Calculated properties

When 3R-AgNiO2 (space group R-3m) is calculated with r²SCAN+U, the EFG tensor eigenvalue V_zz for Ag is -17.0 ×10²¹ V/m², the EFG asymmetry parameter η at the Ag site is 0.00, the EFG tensor eigenvalue V_zz for Ni is 0.06 ×10²¹ V/m², the EFG asymmetry parameter η at the Ni site is 0.00, the unsigned quadrupole coupling constant (QCC) of Ni is 0.231 MHz and the highest pure quadrupole resonance frequency of nickel is 0.115 MHz.

When Sn₃TeSe₃ (space group P2₁/m, No. 11) is calculated with r²SCAN+rVV10, the EFG tensor eigenvalue V_zz for Te is -18.8 ×10²¹ V/m² and the EFG asymmetry parameter η at the Te site is 0.31.

When AuTaS2 (space group P-6m2) is calculated with DFT (r2SCAN), the EFG tensor eigenvalue V_zz for Ta is -12.9 ×10²¹ V/m², the EFG asymmetry parameter η at the Ta site is 0.00, the unsigned quadrupole coupling constant (QCC) of Ta is 992 MHz, the highest pure quadrupole resonance frequency of tantalum is 213 MHz, the EFG tensor eigenvalue V_zz for S is 5.94 ×10²¹ V/m² and the EFG asymmetry parameter η at the S site is 0.00.

We ran DFT (r2SCAN) on Sc₃RhIn₃Sn₂ (space group P-62m, No. 189) and found that its EFG tensor eigenvalue V_zz for Sc is -1.10 ×10²¹ V/m², its EFG asymmetry parameter η at the Sc site is 0.43, its unsigned quadrupole coupling constant (QCC) of Sc is 5.83 MHz, its highest pure quadrupole resonance frequency of scandium is 1.23 MHz, its EFG tensor eigenvalue V_zz for Rh is 2.61 ×10²¹ V/m² and its EFG asymmetry parameter η at the Rh site is 0.00.